Simulation summary

Calculations on a single Co adatom on fcc Co(111) with RPBE yield a nearest-neighbor Co distance at the lowest-energy site of 2.27 Å, a Δz from the clean surface's topmost atom, at the most stable binding site of 1.73 Å, a Bader charge at the preferred adsorption site of 0.07 e, an adatom local spin magnetic moment, magnitude, by Hirshfeld analysis at the energetically most favorable site of 2.15 μ_B and a hcp-hollow energy minus fcc-hollow energy of -0.095 eV.